Q: What does PET-MAD-S 1.6 (machine-learned potential) give for Cl$_2$CsTl [P-3m1]?
A: The lowest ω$_{opt}$(Γ) (< 0 if imaginary) is 26.89 cm^-1.

Q: What does r2SCAN give for cubic AlLaO$_3$?
A: The lowest ω$_{opt}$(Γ) (< 0 if imaginary) is 156.6 cm^-1.

Task: estimate the PBEsol result for antiperovskite Ca$_3$OSn.
Answer: lowest ω$_{opt}$(Γ) (< 0 if imaginary) 115.6 cm^-1

Task: estimate the PBEsol result for Ag3Zn [R-3m].
Answer: lowest ω$_{opt}$(Γ) (< 0 if imaginary) 53.35 cm^-1

Task: estimate the PBE result for a sheet of VTe2.
Answer: lowest ω$_{opt}$(Γ) (< 0 if imaginary) 84.86 cm^-1

Q: What does PBE give for Ba$_2$O$_6$SnTi [P4/mmm] (biaxially strained by +1.5% in the (001) plane)?
A: The lowest ω$_{opt}$(Γ) (< 0 if imaginary) is -297.2 cm^-1.

Task: estimate the PBE result for a sheet of BrHfN.
Answer: lowest ω$_{opt}$(Γ) (< 0 if imaginary) 47.50 cm^-1

Task: estimate the MACE-MPA-0 (machine-learned potential) result for AuC$_2$N$_2$Na [R-3].
Answer: lowest ω$_{opt}$(Γ) (< 0 if imaginary) 38.54 cm^-1